First-principles data

Q: What does PBEsol give for Ni2AgAl4 [R3m] (on the lattice of Ni2CuAl4)?
A: The near-Fermi-level density of states (DOS, window half-width ≈ 0.2 eV) is 0.414 states/eV per atom.

Q: What does MACE-MPA-0 (machine-learned potential) give for Sc4CoCu3 [Pmm2, No. 25] (remark: without LO-TO splitting)?
A: The top zone-centre optical mode is 213 cm-1.

As measured, unstrained PuNi5 (CaZn5 type, P6/mmm) has a = 4.872, c = 3.98 Å (Pu-rich, X-ray diffraction) and a density of 10.8 g/cm³ (X-ray).
Task: estimate the PBEsol result for PuNi5 [P6/mmm, No. 191] ((0001) in-plane biaxial strain of +0.5%).
Answer: a-axis length 4.828 Å, lattice constant c 3.884 Å, D_calc 11.39 g/cm3, avg. NN distance r_NN 2.456 Å, distance from plutonium to the closest atom in its first coordination shell 2.787 Å and maximum distance from Pu to its first-shell neighbors 3.098 Å

Task: estimate the r2SCAN+rVV10 result for δ-Ni2Si ((100) in-plane biaxial strain of -1.5%).
Answer: near-Fermi-level density of states (DOS, window half-width ≈ 0.4 eV) 0.367 states/eV per atom and average of the two in-plane principal stresses (tension taken as positive) -5.130 GPa

Task: estimate the PBEsol result for LuZnGe [P6_3/mmc, No. 194].
Answer: cell volume per atom 18 Å^3/atom

Q: What does rSCAN give for ordered BiSbS0.5Te2.5 [R3m, No. 160] (remark: doubtful: it includes the strain energy of another functional's geometry)?
A: The formation energy is -0.2 eV/atom.

Task: estimate the HSE06+D3 result for ordered In0.875Ga0.125Te0.375Se0.625 [P3m1, No. 156].
Answer: theoretical minimum vertical band gap 0.733 eV

Task: estimate the LDA result for Sc3Ag3ReSe8 [R-3m, No. 166].
Answer: maximum spin magnetic moment on a single atom 1.819 μB

Task: estimate the PBEsol result for TiRu2Al5 [Cm, No. 8].
Answer: cell volume per atom 15 Å^3/atom

Q: What does LDA give for D019 Fe3Ga (120° magnetic order)?
A: The magnetization M is 0.0 μB/atom.

Task: estimate the HSE06 result for MoPtCo [P2_1/m, No. 11] (remark: doubtful: it includes the strain energy of another functional's geometry).
Answer: formation energy -0.1 eV/atom

Task: estimate the G0W0+BSE result for AsCl3 [R-3, No. 148] (at 1.5 GPa).
Answer: binding energy E_bind of the lowest momentum-direct exciton 1.094 eV, lowest bright exciton energy 4.659 eV and refractive index at 589 nm including excitonic effects 1.975

Task: estimate the vdW-DF2 result for In2Al4As3Bi3 [P3m1].
Answer: theoretical E_g 0.0 eV

Q: What does HSE06 give for ordered Sn0.5Si0.5N [Ima2, No. 46] (at 20 GPa)?
A: The theoretical minimum vertical band gap is 1.488 eV.

Q: What does BEEF-vdW give for TiCo [Pm-3m, No. 221]?
A: The cell volume per atom is 13 Å^3/atom.

Q: What does PBEsol give for NaCrHfTe4 [Cm] (spins alternating (001) planes)?
A: The maximum spin magnetic moment on a single atom is 2.984 μB and the ΔE vs. ferromagnetic start is -4.20 meV per Cr atom.